DFT results

## amorphous HfO2 with 6.7 OH per nm², then modified (OH replaced by Cl: 0.8 per nm²), recoil ejection of HfCl from the surface, kick along the outward normal to the group HfCl as a whole, which has 6 Hf-O bonds to the surface and whose Hf lies 2.19 Å below the highest atom, 1.19 nm² cell at 0 K
r2SCAN molecular dynamics results
remark: not checked against measurements; a learned potential made the glass
residual outward E_trans of escaped HfCl(OH)4 (est., E_recoil = 15.53 eV): 0.47 eV
residual outward E_trans of escaped HfCl(OH)4 (est., E_recoil = 17.67 eV): 2.59 eV
residual outward E_trans of escaped HfCl(OH)4 (est., E_recoil = 29.45 eV): 13.14 eV